We ran r²SCAN on tetragonal Sc3Fe2Zn (P4/mmm, #123) and found that its mean Bader basin volume V_Bader of Sc is 11.9 Å³, its mean Bader basin volume V_Bader of Fe is 22.3 Å³ and its mean Bader basin volume V_Bader of Zn is 24.9 Å³.